DFT results

Q: What does harmonic transition-state theory on RPBE//rev-vdW-DF2 give for the reaction Al(CH3CH(CH2)CH3)(hfac)* → Al(hfac)* + CH3CH(CH2)CH3* on Al-terminated θ-CuAl2(001) (hfac: hexafluoroacetylacetonate)?
A: The log10 of the rate constant of the forward reaction in s⁻¹ at 200 °C is 2.1, the log10 of the rate constant of the forward reaction in s⁻¹ at 300 °C is 4.0, the log10 of the rate constant of the forward reaction in s⁻¹ at 400 °C is 5.4 and the common logarithm of the rate constant of the back reaction in s⁻¹ per site, at 300 °C and unit coverages is 11.5.

Q: What does scalar-relativistic r2SCAN give for a two-atom system of uncharged He and As in free space (μ < 0 if As is δ−, lowest-energy electronic solution found)?
A: The dipole moment at R = 2.2 Å is -0.68 D, the dipole moment at R = 2.4 Å is -0.46 D, the dipole moment at R = 2.6 Å is -0.31 D, the dipole moment at R = 2.8 Å is -0.20 D and the dipole moment at R = 3 Å is -0.13 D.

Q: What does RPBE-D3//r2SCAN+rVV10 give for (3-aminopropyl)triethoxysilane adsorbed on Si(100)-(2×1), with one H on each dimer atom (intact molecule, surface coverage 0.42 nm^-2) (remark: not checked against measurements)?
A: The adsorbate binding energy Eb (more negative = stronger binding) is -0.61 eV.

Q: What does PW6B95-D3(BJ)//ωB97X-D3(BJ) give for the product complex of the gas-phase ligand exchange Pt(MeCp)(CH3)3 + BH3 → PtH(MeCp)(CH3)2 + BH2CH3 (singlet spin state) (remark: not checked against measurements)?
A: The enthalpy relative to the separated reactants at 298 K is -90.8 kJ/mol.

Task: estimate the HISS result for a Si dangling bond back-bonded to three Si atoms near the HfO₂/Si(001) interface (0.6 Å into the Si from interface 1, the upper (001) face of Si against HfO2, total charge 0, reaction: Si-H → H in one of that atom's back bonds) (remark: one path at one site in one model; the same calculation in HSE06 missed its lab check).
Answer: Ea (forward) 1.64 eV, energy of the transition state relative to the final state 0.16 eV and reaction energy (negative = exothermic) 1.48 eV

Q: What does HSE06 on r2SCAN geometries give for an O atom (bonded to 1 In, 1 Ga and 2 Zn at 1.90 to 2.17 Å) (the higher in coupling of 2 such) in am-InGaZnO₄ (pristine structure from quench run 5) (remark: such values missed their lab check; a learned potential made the glass)?
A: The C_Q(¹⁷O) is -3.03 MHz.

Q: What does rev-vdW-DF2 on r2SCAN+rVV10 geometries give for isolated Nb atom on suspended pristine bilayer SiO₂ (hexagonal) (remark: the same calculation in r2SCAN+rVV10 missed its lab check)?
A: The E_ads at the most favorable site, referenced to the isolated atom, positive for binding is 1.51 eV and the energy at the top of the pass-through barrier, relative to the atom far from the sheet is 0.15 eV.

Task: estimate the r2SCAN+rVV10 result for clean c-TaN(100) substrate, distorted, after SOCl₂ adsorption (coverage 0.65 per nm², reacted: split into SO (on Ta) and 2 × Cl (on Ta), 2 S-Cl bonds opened) (remark: distant slab atoms move, so it may depend on the cell's size; the thin slab distorts; the surface is metastable, as it has a lower form).
Answer: nonlocal dispersion component of E_ads -0.44 eV

Task: estimate the transition-state theory on PBE0-D3(BJ) on r2SCAN+rVV10 geometries result for one Ar atom in borophosphosilicate glass with three B and two P to 14 Si (modelled as Si28B6P4O75) (remark: not checked against measurements; the glass is a bond-switching model; uncertain by an order of magnitude or more; a real film may be far more permeable).
Answer: log10 P (P in mol m⁻¹ s⁻¹ Pa⁻¹, dilute gas, 25 °C, median of 5 cells) -33.2, log10 P (P in mol m⁻¹ s⁻¹ Pa⁻¹, dilute gas, 200 °C, median of 5 cells) -26.1, log10 P (P in mol m⁻¹ s⁻¹ Pa⁻¹, dilute gas, 400 °C, median of 5 cells) -22.5 and log10 P (P in mol m⁻¹ s⁻¹ Pa⁻¹, dilute gas, 900 °C, median of 5 cells) -18.8

Q: What does HSE06//r2SCAN+rVV10 give for (0001)-oriented α-Al₂O₃ with 5.1 HF/nm² adsorbed on a previously adsorbate-free surface (1.37 nm² supercell) (remark: a rebuilt layer, which a real surface needn't reach)?
A: The change in vacuum level on surface modification, aligned to the potential in the slab interior is 1.88 eV.

Task: estimate the r2SCAN+rVV10//rev-vdW-DF2 result for adsorbed NbBr₅ on Si-terminated NbSi₂(10-12) (remark: the same calculation in rev-vdW-DF2 missed its lab check on binding energies; some starts fell apart, so it may be short-lived).
Answer: harmonic Gibbs free energy of adsorption at 10 Pa and 200 °C -1.53 eV, harmonic Gibbs free energy of adsorption at 10 Pa and 300 °C -1.24 eV and harmonic Gibbs free energy of adsorption at 10 Pa and 400 °C -0.96 eV

Task: estimate the HISS result for oxygen vacancy in amorphous indium–zinc oxide (In:Zn atomic ratio 1:5) (150-atom model no. 4, EF = E_CBM, chemical potential from ½O₂) (remark: a learned potential made the glass; not checked against measurements; corrected for the glass's own relaxation).
Answer: formation energy at the most stable site in charge state +2 2.61 eV and formation energy at the most stable site in charge state 0 3.07 eV